Simulation summary

Formula	Space group	Method	E_f [eV per atom]
PaSiO4F	C2/m	r2SCAN meta-GGA	-3.52